First-principles data

## rhombohedral TlHf2N in R3m
TM results
remark: doubtful: it includes the strain energy of another functional's geometry
E_form: -1.02 eV atom⁻¹

## orthorhombic Sn3Pd in Pmmn
DFT (PBEsol) results
E_form: -0.25 eV atom⁻¹

## orthorhombic Zn3MgSe2Te2 in Cmmm
BEEF-vdW results
E_form: -0.40 eV atom⁻¹

## Ta3PtS4Te4 in R3m
MACE-MPA-0 (machine-learned potential) results
E_form: -0.60 eV atom⁻¹

## hexagonal PdZrSi in P-62m
r2SCAN meta-GGA results
E_form: -1.00 eV atom⁻¹

## SrInB2O6 in R-3
RPA@r2SCAN results
remark: doubtful: it includes the strain energy of another functional's geometry
E_form: -2.40 eV atom⁻¹

## monoclinic TlLa2NaSe4 in P2/m
DFT (PBEsol) results
E_form: -1.54 eV atom⁻¹

## orthorhombic GaPd6Zr in Amm2
HSE06 hybrid DFT results
remark: doubtful: it includes the strain energy of another functional's geometry
E_form: -0.84 eV atom⁻¹

## MnPd3Ag4 in Immm
MACE-MPA-0 (machine-learned potential) results
E_form: -0.11 eV atom⁻¹

## MgGa2O4 in Cmce
r2SCAN meta-GGA results
E_form: -2.33 eV atom⁻¹

## monoclinic AlAgGeS4 in C2
PET-OMAD-S (machine-learned potential) results
E_form: -0.54 eV atom⁻¹

## HfPdCuIn in F-43m
LAK results
E_form: -0.39 eV atom⁻¹

## orthorhombic NbAg3Se2Te2 in Fmm2
HSE06 hybrid DFT results
E_form: -0.26 eV atom⁻¹

## ScSbTe3 in Cmc21
rev-vdW-DF2 results
E_form: -0.65 eV atom⁻¹

## trigonal ZnHgMgS3 in P3m1
DFT-LDA results
E_form: -0.87 eV atom⁻¹

## orthorhombic NiZrSi2 in Cmcm
MS-B86bl results
E_form: -0.73 eV atom⁻¹